DFT results

RaBaPbTeO6 (I-4, no. 82)
functional: HSE
volume per atom: 16.4 Å^3/atom

strontium cobalt oxide (Sr2Co2O5) (Pnma, no. 62)
functional: r²SCAN+U+rVV10
volumetric mass density: 5.31 g/cc
decomposition energy (negative if stable): 36 meV atom⁻¹
density of states at the Fermi energy: 0.31 per eV per atom

Nb-Au-Cd compound Nb6AuCd (R-3m, no. 166), NSP calculation
functional: r²SCAN
shear modulus of elasticity: 60 GPa
Young modulus: 162 GPa

Re-Os-Pd compound Re4Os5Pd (Amm2, no. 38)
functional: r²SCAN
shear modulus of elasticity: 223 GPa
Young modulus: 562 GPa

thallium copper selenide (TlCuSe) (P4/nmm, no. 129)
functional: r²SCAN+rVV10
volumetric mass density: 8.61 g/cc
decomposition energy (negative if stable): 26 meV atom⁻¹
cohesive energy E_c: 3.35 eV per atom

Tl3POS3 (P-1, no. 2)
functional: r²SCAN
total magnetic moment per atom: 0.00 μB/atom

lithium calcium manganese nitride (Li3CaMnN3) (R-3, no. 148)
functional: r²SCAN+rVV10
volumetric mass density: 3.06 g/cc
decomposition energy (negative if stable): -25 meV atom⁻¹
cohesive energy E_c: 3.96 eV per atom

rubidium mercury nickel chloride (Rb2HgNiCl6) (Fm-3m, no. 225), transition: Néel
functional: r²SCAN+rVV10 fit to orders, mean field
mean-field Néel temperature T_N from energy mapping: 127 K

U-Rh-Sn compound U2Rh2Sn (P4/mbm, no. 127)
functional: GGA-PBE
volume per atom: 20.7 Å^3/atom

nickel rhodium fluoride (NiRhF6) (R-3, no. 148)
functional: r²SCAN+U
volume per atom: 11.9 Å^3/atom

BaZn(CO3)2 (R-3c, no. 167)
functional: PBE0
computed minimum direct band gap: 6.76 eV
volumetric mass density: 4.27 g/cc
decomposition energy (negative if stable): 19 meV atom⁻¹

Mn2SCl2 (P-3m1, no. 164)
functional: r²SCAN+rVV10
computed minimum direct band gap: 2.61 eV

Ba2Zn3In (Cm)
functional: r²SCAN
total magnetic moment per atom: 0.00 μB/atom

KCN (I4mm, no. 107)
functional: PBE0
total magnetic moment per atom: 0.00 μB/atom

W-Os compound WOs (Cmcm, no. 63)
functional: GGA-PBE
total magnetic moment per atom: 0.00 μB/atom

NaCuMnO4 (Imma)
functional: r²SCAN+U
E_form: -1.47 eV per atom